{"formula": "RbKHgSb", "sg": "P-3m1", "xc": "WC", "remark": "doubtful: it includes the strain energy of another functional's geometry", "formation enthalpy [eV per atom]": -0.32}
{"formula": "CsTiS2", "sg": "R3m", "xc": "MACE-MPA-0 (machine-learned potential)", "formation enthalpy [eV per atom]": -1.24}
{"formula": "Na2La2AsCl5", "sg": "I4/mmm", "xc": "PET-OMat-S+D3(BJ) (machine-learned potential)", "formation enthalpy [eV per atom]": -2.01}
{"formula": "In4NAsSb2", "sg": "P3m1", "xc": "HSE06", "remark": "doubtful: it includes the strain energy of another functional's geometry", "formation enthalpy [eV per atom]": 0.09}